DFT results

[r²SCAN] ZB indium monophosphide, silicon–selenium defect pair (Si_In–Se_P) (remark: at or just beyond a band edge in HSE06): E(2+/0) - E_VBM = 1.10 eV
[HSE06] AgGeInTe4 (I-4, #82), germanium on the indium site: E(+/0) - E_VBM = 0.84 eV, E_CBM - E(+/0) = 0.50 eV, E(0/-) - E_VBM = 0.89 eV, E_CBM - E(0/-) = 0.45 eV
[r²SCAN+rVV10] Gd3MnI3 (P21/m), (100) surface, ending in I over I and Gd: mean of the two principal surface stresses (tension positive) = 0.1 N/m
[HSE06] CsCuLa2Se4 (Cmcm, #63), (001)-oriented surface, terminated by Se over La, from the bulk band edges: E_vac − E_VBM = 5.50 eV
[r²SCAN] Nb0.5V0.5B (Cmcm, #63), randomly substituted solid solution: volume = 10.3 Å³ per atom
[HSE06] C5H10N7NaO2 (P-1), (101) surface, ending in H (out of NaH) over O (out of H2O), 2 H (out of H2O), N, CN, Na (out of NaH) and N, from the bulk band edges: E_vac − E_VBM = 7.02 eV
[r²SCAN with HSE06 band edges] rock-salt potassium hydride, hydrogen vacancy, in equilibrium with the host's decomposition products: ΔHf (EF = E_VBM + Eg/2) = 0.00 eV
[r²SCAN+rVV10] Bi8Te3 (R-3m, #166): calculated band-gap energy (incl. SOC) = 0.00 eV
[HSE06] quartz (silicon(IV) oxide) (P3221, #154), potassium–carbon defect pair (K_i–C_O) (remark: C_O–K_i(+3) may not be converged; the host may rearrange around C_O–K_i(+3)): pair binding energy for EF at the VBM (isolated defects minus complex) = -1.11 eV
[r²SCAN with HSE06 band edges] HfNb3O6 (R-3, #148), niobium vacancy (remark: further charges may be stable): E(+/0) - E_VBM = 0.52 eV, E_CBM - E(+/0) = 1.49 eV, E(0/-) - E_VBM = 0.91 eV, E_CBM - E(0/-) = 1.09 eV, E(-/2-) - E_VBM = 1.40 eV, E_CBM - E(-/2-) = 0.60 eV
[r²SCAN] La3CuN3 (P4/mmm), (110) surface, ending in La3CuN3 over La3CuN3: change in distance of the outermost La atoms from the slab midplane on relaxation = -0.08 Å, change in distance of the outermost N atoms from the slab midplane on relaxation = -0.18 Å, change in distance of the outermost Cu atoms from the slab midplane on relaxation = -0.12 Å
[HSE06] cubic Y2O3 (Ia-3), vacancy of O next to a vacancy of Y (remark: the host may rearrange around v_O–v_Y(+2)): net spin magnetic moment ms at defect charge +2 = 1 Bohr magnetons